Computed values

| crystal | system | theory | remark | electromechanical coupling kt² [%] |
|---|---|---|---|---|
| Zn0.67Mg0.33O (wurtzite), Ge content 4.17% of cation sites, compensating cation vacancies 4.17% of cation sites | unstressed, disorder represented by a single Zn28Mg16Ge2O48 quasirandom cell | HSE06 | not checked against measurements | 13.3 |
| GaN (wurtzite), Li content 16.7% and Ta content 16.7% of cation sites | unstressed, disorder represented by a single Ga32Li8Ta8N48 quasirandom cell | r2SCAN+rVV10 | not checked against measurements; functionals disagree widely | 4.4 |
| wurtzite ZnO with Cd on 8.33% of the cation sites | (0001) film at +1% biaxial strain, one quasi-random Zn44Cd4O48 cell | PBEsol | not checked against measurements; the gap is narrow, which makes responses unsure | 9.5 |
| Zn0.67Mg0.33O (wurtzite), Si content 4.17% of cation sites, compensating cation vacancies 4.17% of cation sites | unstressed, disorder represented by a single Zn28Mg16Si2O48 quasirandom cell | LDA | not checked against measurements | 14.9 |